Simulation summary

With DFT-HSE06, we obtain for Ca3 Rh1 Sn3 (001) (C2/m) (t_film = 14.2 Å) a calculated band-gap energy of 0.00 eV. With DFT-HSE06, we obtain for a neutral Sr vacancy in Sr2PAt (R-3m) (28-atom cell) a calculated max. energy gap near EF of 1.320 eV, a calculated occupied-unoccupied gap of 0.710 eV, a total spin moment ms of the cell of 2 μB and a maximum site-projected spin moment of 0.234 μB. Calculations on Mo1 N2 Ti2 Zr1 (P2/m) with DFT-PBEsol yield a density of states N(E) averaged over approximately EF ± 0.4 eV of 0.506 states/eV per atom. Calculations on Hf substituting for Lu in LuF3 (Pm-3m) (1 in 8) with DD-RSH-CAM (remark: doubtful: the moment doesn't fit the electron count, so bands are partly filled on this k-mesh) yield a calculated max. energy gap near EF of 12.82 eV, a calculated occupied-unoccupied gap of 0.000 eV, a total spin moment ms of the cell of 0.750 μB and a maximum site-projected spin moment of 0.331 μB. Calculations on the point defect Na_Ag in Ag2 Ge1 S4 Sr1 (I222) (substitution level 1/8) with WC (remark: doubtful: it includes the strain energy of another functional's geometry) yield an energy of substitution of -1.72 eV. With DFT-PBEsol, we obtain for ordered GaP0.8Sb0.2 (R3m) a calculated occupied-unoccupied gap of 0.000 eV. With DFT-PBEsol, we obtain for Au1 Bi1 (010) (Fddd) (t_film = 9.1 Å) an electron work function of 4.41 eV. Calculations on the point defect Rh_Sn in calcium orthostannate (Pbam) (substitution level 1/4) with HISS yield a calculated max. energy gap near EF of 3.090 eV, a calculated occupied-unoccupied gap of 3.090 eV, a total spin moment ms of the cell of 1 μB and a maximum site-projected spin moment of 0.703 μB. In the lab, undoped Ca2SnO4 (Pbam) shows a band gap of 5.05 eV.